Calculated properties

cubic GaAl3P4 (P-43m, #215), antimony on the gallium site, ordered alloy / DD-RSH-CAM (remark: a charge may not be stable) / lowest stable defect charge state: -1 e